{"formula": "Bi1 N2 Sb1 Sr6", "sg": "Fm-3m", "xc": "DFT (r2SCAN)", "atomic volume [Å^3/atom]": 28.3}
{"formula": "Cd1 Mn1 S1 Se1(11-20)", "sg": "R3m", "case": "3.8 Å thick film", "xc": "DFT (PBEsol)", "remark": "not the ground state", "ionization energy [eV]": 4.73}
{"formula": "As3 La1 Sb2", "sg": "P-6m2", "case": "neutral missing arsenic atom (v_As) (next to 3 La and 3 Sb), 24-atom host supercell", "xc": "DFT (PBE)", "average displacement of first-nearest-neighbor atoms away from the defect site [angstrom]": -0.053, "largest atomic shift in the host crystal [angstrom]": 0.415}
{"formula": "Ge5Si7", "sg": "R3", "case": "P substituting for Ge (site 5 of 5), 1 in 10", "xc": "DFT (PBEsol)", "lattice parameter a [angstrom]": 6.748, "unit-cell parameter c [angstrom]": 19.15, "mean distance between the dopant and its 4 nearest neighbours [angstrom]": 2.350, "change in cell volume per atom [%]": -0.949}